Simulation summary

formula & system & functional & remark & mean energy over all O sites, relative to the most stable form found (charge +1) [eV] & standard deviation of the energy over all O sites (charge +1) [eV] \\
\hline
H_i in a-In-Ga-O (In:Ga = 1:2) & N = 180 atoms, sample 1 & r²SCAN & a learned potential made the glass; not checked against measurements & 0.95 & 0.42 \\